{"compound": "non-crystalline Ga₂O₃", "system": "O atom (bonded to 3 Ga; 2.78 Å from the defect) at an O vacancy holding one H (charge +1; as H on metal; the missing O was bonded to 3 Ga; nearest metals Ga at 1.8 Å, Ga at 2.0 Å, Ga at 2.3 Å, Ga at 3.1 Å and Ga at 3.2 Å)", "method": "DFT-r2SCAN", "remark": "such values missed their lab check; a learned potential made the glass", "quadrupole coupling C_Q of ¹⁷O [MHz]": 5.34, "field-gradient asymmetry η": 0.50}
{"compound": "non-crystalline In₂O₃", "system": "O atom (bonded to 4 In; 2.95 Å from the defect) (the higher in coupling of 2 such) at interstitial H (charge -1; as H on metal; nearest metals In at 1.8 Å, In at 1.9 Å, In at 2.8 Å, In at 2.9 Å and In at 3.5 Å)", "method": "LAK on r2SCAN geometries", "remark": "such values missed their lab check; a learned potential made the glass; usually not the lowest form at this charge", "quadrupole coupling C_Q of ¹⁷O [MHz]": -1.62}
{"compound": "a-InGaZnO₄ (cooling rate 3 K/ps)", "system": "O atom (bonded to 2 In and 2 Zn; 3.67 Å from the defect) at interstitial H (charge -1; as a hydroxyl; nearest metals Ga at 2.3 Å, Zn at 2.5 Å, Zn at 2.6 Å, In at 3.0 Å and Zn at 3.1 Å)", "method": "LAK on r2SCAN geometries", "remark": "such values missed their lab check; a learned potential made the glass; it may ionize in a larger cell; metals trap two of the electrons, and in HSE06 such forms are almost never as stable as charge +1", "quadrupole coupling C_Q of ¹⁷O [MHz]": -1.98}
{"compound": "amorphous 5:1:3 indium-gallium-zinc oxide", "system": "O atom (bonded to 2 In and 1 Zn; 2.60 Å from the defect) at an O vacancy (charge +2; the missing O was bonded to 4 In; nearest metals In at 2.2 Å, In at 2.4 Å, In at 2.4 Å, In at 2.4 Å and Zn at 3.6 Å)", "method": "DFT-r2SCAN", "remark": "such values missed their lab check; a learned potential made the glass", "quadrupole coupling C_Q of ¹⁷O [MHz]": 4.99, "field-gradient asymmetry η": 0.67}
{"compound": "amorphous In-Ga-Zn oxide (In:Ga:Zn = 1:3:2)", "system": "O atom (bonded to 1 In, 1 Ga and 1 Zn; 2.99 Å from the defect) at interstitial H (charge -1; as a hydroxyl; nearest metals Zn at 2.6 Å, Ga at 2.6 Å, Ga at 2.7 Å, In at 3.3 Å and In at 3.3 Å)", "method": "HSE06 on r2SCAN geometries", "remark": "such values missed their lab check; a learned potential made the glass; metals trap two of the electrons, and in HSE06 such forms are almost never as stable as charge +1", "quadrupole coupling C_Q of ¹⁷O [MHz]": 4.44}
{"compound": "amorphous 1:4:1 indium-gallium-zinc oxide", "system": "O atom (bonded to 2 Ga and 1 Zn at 1.83 to 2.01 Å), no defects, quench #2", "method": "HSE06 on r2SCAN geometries", "remark": "such values missed their lab check; a learned potential made the glass; the sign means little, as η is near 1", "quadrupole coupling C_Q of ¹⁷O [MHz]": -3.81}
{"compound": "amorphous 2:1:3 indium-gallium-zinc oxide", "system": "O atom (bonded to 1 Ga and 2 Zn at 1.89 to 2.02 Å), no defects, quench #1", "method": "LAK on r2SCAN geometries", "remark": "such values missed their lab check; a learned potential made the glass; the sign means little, as η is near 1", "quadrupole coupling C_Q of ¹⁷O [MHz]": -1.96}
{"compound": "amorphous Ga-Zn-O with Ga:Zn = 1:5", "system": "O atom (bonded to 4 Zn; to 5 Zn without the defect; 2.97 Å from the defect) at an O vacancy (charge 0; the missing O was bonded to 4 Zn; nearest metals Zn at 1.5 Å, Zn at 1.7 Å, Zn at 2.0 Å, Zn at 2.1 Å and Zn at 2.8 Å)", "method": "DFT-r2SCAN", "remark": "such values missed their lab check; a learned potential made the glass", "quadrupole coupling C_Q of ¹⁷O [MHz]": -2.45, "field-gradient asymmetry η": 0.59}
{"compound": "amorphous 1:1:4 indium-gallium-zinc oxide", "system": "O atom (neighbours Ga at 1.81 Å (which has 4 O), Zn at 1.94 Å (4 O), Ga at 1.98 Å (4 O); 2.94 Å from the defect) at an O vacancy (charge 0; the missing O was bonded to 1 In, 1 Ga and 2 Zn; nearest metals Ga at 1.6 Å, Zn at 1.7 Å, In at 2.4 Å, Zn at 2.6 Å and Zn at 3.3 Å)", "method": "LAK on r2SCAN geometries", "remark": "such values missed their lab check; a learned potential made the glass", "quadrupole coupling C_Q of ¹⁷O [MHz]": 4.67, "field-gradient asymmetry η": 0.32}
{"compound": "amorphous In-Ga-Zn oxide (In:Ga:Zn = 1:1:2)", "system": "O atom (bonded to 1 Ga and 3 Zn; 3.96 Å from the defect) at interstitial H (charge +1; as a hydroxyl; nearest metals Ga at 2.3 Å, Zn at 2.4 Å, Zn at 2.5 Å, Zn at 2.6 Å and In at 3.1 Å)", "method": "DFT-r2SCAN", "remark": "such values missed their lab check; a learned potential made the glass", "quadrupole coupling C_Q of ¹⁷O [MHz]": 1.15, "field-gradient asymmetry η": 0.45}
{"compound": "amorphous In-Ga-O with In:Ga = 1:5", "system": "O atom (bonded to 2 In and 2 Ga; 2.47 Å from the defect) at interstitial H (charge -1; as H on metal; nearest metals Ga at 1.6 Å, Ga at 2.0 Å, Ga at 2.4 Å, In at 3.1 Å and Ga at 3.2 Å)", "method": "HSE06 on r2SCAN geometries", "remark": "such values missed their lab check; a learned potential made the glass; usually not the lowest form at this charge", "quadrupole coupling C_Q of ¹⁷O [MHz]": -3.00}
{"compound": "amorphous In-Ga-O with In:Ga = 3:1", "system": "O atom (bonded to 2 In and 1 Ga; 3.13 Å from the defect) at interstitial H (charge -1; as a hydroxyl; nearest metals In at 2.6 Å, Ga at 2.8 Å, Ga at 2.8 Å, In at 2.9 Å and Ga at 3.0 Å)", "method": "LAK on r2SCAN geometries", "remark": "such values missed their lab check; a learned potential made the glass; it may ionize in a larger cell; metals trap two of the electrons, and in HSE06 such forms are almost never as stable as charge +1", "quadrupole coupling C_Q of ¹⁷O [MHz]": 4.17}
{"compound": "amorphous In-Ga-Zn oxide (In:Ga:Zn = 3:1:2)", "system": "O atom (bonded to 1 In and 3 Zn; to 1 In and 4 Zn without the defect; 2.72 Å from the defect) at an O vacancy holding two H (charge 0; as two H on metals; the missing O was bonded to 2 In, 1 Ga and 1 Zn; nearest metals In at 2.1 Å, In at 2.1 Å, Ga at 2.3 Å, Zn at 2.8 Å and Ga at 3.3 Å)", "method": "LAK on r2SCAN geometries", "remark": "such values missed their lab check; a learned potential made the glass; includes a lasting rearrangement of the glass; the sign means little, as η is near 1", "quadrupole coupling C_Q of ¹⁷O [MHz]": 2.20}
{"compound": "amorphous In-Zn oxide (In:Zn = 1:5)", "system": "O atom (bonded to 1 In and 3 Zn; 3.03 Å from the defect) at interstitial H (charge -1; as a hydroxyl; nearest metals In at 2.3 Å, Zn at 2.4 Å, Zn at 2.5 Å, Zn at 2.5 Å and Zn at 2.6 Å)", "method": "HSE06 on r2SCAN geometries", "remark": "such values missed their lab check; a learned potential made the glass; metals trap two of the electrons, and in HSE06 such forms are almost never as stable as charge +1", "quadrupole coupling C_Q of ¹⁷O [MHz]": -1.46}
{"compound": "amorphous Ga-Zn oxide (Ga:Zn = 2:1)", "system": "O atom (bonded to 3 Ga at 1.81 to 1.97 Å), defect-free, quenched sample 2", "method": "r2SCAN with semicore states", "remark": "such values missed their lab check; a learned potential made the glass", "quadrupole coupling C_Q of ¹⁷O [MHz]": 4.64}
{"compound": "amorphous Ga-Zn oxide (Ga:Zn = 1:2)", "system": "O atom (of a hydroxyl; neighbours Zn at 2.06 Å (which has 4 O), Zn at 2.21 Å (4 O), Zn at 2.30 Å (5 O); H at 0.973 Å; 0.97 Å from the defect) at interstitial H (charge +1; as a hydroxyl; nearest metals Zn at 2.5 Å, Zn at 2.5 Å, Zn at 2.7 Å, Zn at 2.9 Å and Zn at 3.2 Å)", "method": "HSE06 on r2SCAN geometries", "remark": "such values missed their lab check; a learned potential made the glass; includes a lasting rearrangement of the glass", "quadrupole coupling C_Q of ¹⁷O [MHz]": -6.20, "field-gradient asymmetry η": 0.44}